First-principles data

ordered Mg0.5Zn0.5O (Pna21)
functional: the study of doping limits (r2SCAN, against HSE06's band edges)
p-type doping limit above the VBM: 0.20 eV
E_CBM − E_pin for n-type doping: -1.10 eV

bixbyite gallium oxide
functional: the study of doping limits (r2SCAN, against HSE06's band edges)
p-type doping limit above the VBM: 1.42 eV
E_CBM − E_pin for n-type doping: -0.66 eV